crystal & symmetry & system & method & mean distance from N to 2 O neighbours (for the defect's N) [Å] \\
\hline
hexagonal La$_{2}$O$_{3}$ & P-3m1, No. 164 & N$_{\mathrm{O}}$-Vac$_{\mathrm{La}}$ pair, charge state +2, 4-fold coordinated O site, C1 symmetry & RPBE at r2SCAN's lattice & 1.275 \\